DFT results

MACE-MPA-0 (machine-learned potential) run on IrNi2Si6 in I4/mmm finished: volume = 14 Å³ per atom